Calculated properties

| Crystal | System | Theory | Remark | Mean energy of the third-lowest majority-spin Ce f level in the conduction band (above the valence band edge) [eV] | Bottom of the third-lowest majority-spin Ce f level in the conduction band (above the valence band edge) [eV] | Top of the third-lowest majority-spin Ce f level in the conduction band (above the valence band edge) [eV] | Filling of the third-lowest majority-spin Ce f level in the conduction band [%] | Share on Ce of the third-lowest majority-spin Ce f level in the conduction band [%] |
|---|---|---|---|---|---|---|---|---|
| β-Ga2O3 (C2/m) with Ce on 2.5% of the Ga sites (9.5×10²⁰ cm⁻³) | periodic array of neutral dopants, site beside 6 O, at the undoped r2SCAN lattice, no spin-orbit coupling | LAK on r2SCAN geometries | not checked against measurements; dopant states pin the Fermi level, so the carrier count is an estimate | 5.93 | 5.83 | 6.03 | 0.0 | 89 |
| InGaZnO$_4$ (space group R3m) doped with 1.4×10²¹ cm⁻³ Ce on 11.1% of the Ga sites | crystalline, Ga and Zn in distinct layers, ordered neutral dopants, lattice constants fixed at pristine r2SCAN values, SOC neglected | LAK on r2SCAN geometries | not checked against measurements; dopant states pin the Fermi level, so the carrier count is an estimate | 5.53 | 5.51 | 5.54 | 0.0 | 87 |
| InGaZnO$_4$ (space group R3m) doped with 3.1×10²¹ cm⁻³ Ce on 25% of the Ga sites | crystalline, Ga and Zn in distinct layers, ordered neutral dopants, lattice constants fixed at pristine r2SCAN values, SOC neglected | r2SCAN meta-GGA | not checked against measurements; its carriers are neither clearly free nor bound | 4.80 | 4.77 | 4.87 | 0.0 | 97 |